PdTa [P4/mmm]; r²SCAN+rVV10; E_f -0.29 eV per atom
Cu4SrBaO6 [C2/m]; MACE-MPA-0 (machine-learned potential); E_f -1.42 eV per atom
In7P6Sb [R3m]; r²SCAN; E_f -0.33 eV per atom
Ta3Ge4Si2 [C222]; r²SCAN; E_f -0.27 eV per atom
GaNi2Pd [P4/mmm]; mBEEF; E_f -0.38 eV per atom
InBi2TeSe3Cl [Cm]; rev-vdW-DF2 (remark: doubtful: it includes the strain energy of another functional's geometry); E_f -0.50 eV per atom
LuLiTe2 [P3m1]; PET-OMat-S (machine-learned potential); E_f -1.25 eV per atom
PtRh3Mo4 [Cmm2]; optPBE-vdW; E_f -0.25 eV per atom
Zn4AuCuLa2Ge2 [Amm2]; GAM; E_f -0.24 eV per atom
BaSrSi [F-43m]; LDA; E_f -0.32 eV per atom
Zn3AgLa2 [Cm]; SG4; E_f -0.32 eV per atom
Ba4As5P7 [P1]; PET-MAD-S 1.6 (machine-learned potential); E_f -0.77 eV per atom
InBr2Cl [P1]; rVV10; E_f -1.16 eV per atom
CdCN2 (cadmium cyanamide) [R-3m]; LDA (remark: doubtful: it includes the strain energy of another functional's geometry); E_f -0.05 eV per atom
Mg2PbSnSeTe3 [Pm]; GGA-PBEsol; E_f -0.57 eV per atom
Al4As2PSb [I-4]; PET-OMAD-S+D3(BJ) (machine-learned potential); E_f -0.29 eV per atom
HfZrPdZn [P4mm]; optB88-vdW; E_f -0.44 eV per atom
CuAuIn4 [P4/mmm]; HSE06 (remark: doubtful: it includes the strain energy of another functional's geometry); E_f -0.16 eV per atom
Ag2LaYSe4 [P2/m]; r²SCAN+D3(BJ) (remark: doubtful: it includes the strain energy of another functional's geometry); E_f -1.42 eV per atom
Al6PAs3Sb2 [P-4m2]; r²SCAN+D3(BJ) (remark: doubtful: it includes the strain energy of another functional's geometry); E_f -0.45 eV per atom
ZnRh2Mo [Pmmm]; GGA-PBEsol; E_f -0.25 eV per atom
Hf2Ti2Al3 [P6/mmm]; GGA-PBEsol; E_f -0.42 eV per atom
K2ZnMgF6 [Fm-3m]; LAK (remark: doubtful: it includes the strain energy of another functional's geometry); E_f -3.34 eV per atom
SrMgTl2 [Fm-3m]; r²SCAN; E_f -0.33 eV per atom
CrAgTe4 [P2/m]; HSE06 (remark: not the ground state); E_f -0.20 eV per atom
Y2Ti2SiGe [Imma]; r²SCAN; E_f -0.76 eV per atom
BaVN2 [P4/nmm]; r²SCAN+rVV10; E_f -1.19 eV per atom
BiP3S2Te4 [R3m]; r²SCAN+D3(BJ)-ATM; E_f 0.09 eV per atom
K2CuF2Br2 [C2/m]; BEEF-vdW; E_f -1.87 eV per atom
GaAl2PAs2 [Immm]; r²SCAN+SOC; E_f -0.21 eV per atom
NiYP2 [I-4m2]; SevenNet-0 (machine-learned potential); E_f -1.06 eV per atom
BeCdSSe [P3m1]; optB86b-vdW; E_f -0.72 eV per atom